First-principles data

crystal; symmetry; case; functional; result
MgInZrN₃; P2₁/m; -; DFT (r2SCAN); "density 6.35 g/cm³; energy relative to the most stable decomposition products 72 meV/atom; cohesive energy 5.06 eV atom⁻¹"
MnNH; P4/nmm; -; r2SCAN+rVV10; mean atomic volume 9.9 Å3/atom
VCrGe₂; Amm2; -; DFT (r2SCAN); net spin moment 0.00 μ_B/atom
Sc₃MnC₄ (110); Immm; -; DFT (r2SCAN); γ_surf 1.80 J/m2
Rh2RuTe6; Pnma; -; r2SCAN+rVV10; formation energy per atom -0.45 eV atom⁻¹
Be₂B₂O₅; C2; -; hybrid DFT (HSE06); theoretical energy band gap 7.95 eV
Mn2VI6; Pnnm; -; r2SCAN+U+rVV10; formation energy per atom -0.81 eV atom⁻¹
MnO; C2/c; (20-1) surface; DFT (r2SCAN); VBM depth below vacuum 3.65 eV